1. 2H-MoS2 in P63/mmc, C on S's site, 2H polytype, at the measured lattice, charge 0, C3v symmetry, local vibrational mode: the highest of 2, 2-fold degenerate: hybrid DFT (HSE06) vibrational frequency in the harmonic approximation 640 cm⁻¹
2. isolated neutral Si–Kr atom pair, lowest state identified, atoms colliding head-on, vs. initial relative kinetic energy: scalar-relativistic PBE0 (remark: not checked against measurements) closest-approach distance at 1 eV 2.168 Å, closest-approach distance at 3 eV 1.912 Å, closest-approach distance at 10 eV 1.610 Å, closest-approach distance at 30 eV 1.332 Å, closest-approach distance at 100 eV 1.015 Å, closest-approach distance at 300 eV 0.735 Å
3. the gas-phase dissociation ZrF2(NMe2)2⁺ → ZrF2(NMe2) + NMe2⁺: ωB97M-V//ωB97X-D3(BJ) (remark: not checked against measurements; a ground state's spin is unsure; the ion is taken intact, though it has a lower isomer) ΔE of dissociation at 0 K 4.91 eV
4. an α-In2Se3-type monolayer of Ga2S3 at the transition state of uniform reversal with its dipole opposite to the polar form's, the polar form is taken with its fourfold metal below and sixfold above, in an applied vertical field D/ε0, positive upward, atoms held fixed: DFT (PBEsol) (remark: not checked against measurements) energy relative to the polar phase under an electric field of 2 V/nm 101.71 meV per 5-atom cell
5. Σ3 (111)[1-10] symmetric tilt grain boundary in bcc Fe: DFT (r2SCAN) (remark: r2SCAN probably overstates its magnetism; a lower structure may exist) radius of the largest interstitial hole, to the nearest nucleus 1.91 Å
6. amorphous mixed oxide of indium, gallium and zinc in the atomic proportions 3:1:1, mean spectrum of 8 random O atoms, quenched sample no. 3, free of defects, convolved with a 1 eV broadening function, energies calibrated on the observed peak of ZnO: LAK with a full core hole on r2SCAN geometries (remark: not checked against measurements; a learned potential made the glass) σ_peak (O K-edge absorption, 1st of 2 peaks) 0.93 Mb, O K-edge absorption cross section at the 2nd of 2 peaks 0.74 Mb
7. reaction Ru(cymene)(chd)* → Ru(cyclo[C(CH(CH3)2)CHCHC(CH2)CHCH])(chd)* + H* on Ru(0001) precovered with 0.6 cymene per nm², 1.59 nm² cell, chd: 1,3-cyclohexadiene, cymene: p-cymene: r2SCAN+rVV10//rev-vdW-DF2 (remark: the same calculation in rev-vdW-DF2 missed its lab check on clean surfaces' barriers) reaction barrier measured from the adsorbed reactant 0.48 eV, transition-state destabilisation relative to the clean surface, both energies referenced to the gas (positive = less stable) 0.51 eV
8. scandium trialuminide in Pm-3m, No. 221, Zn diffusion via vacancies, Al-site substitutional–vacancy pair, vacancy also on the Al site: PBEsol on r2SCAN geometries (remark: the same calculation in r2SCAN missed its lab check) activation energy of diffusion at a fixed vacancy concentration 1.05 eV